Within PBE, PbHfO2S [P4/mmm] is found to have a formation energy of -2.02 eV per atom.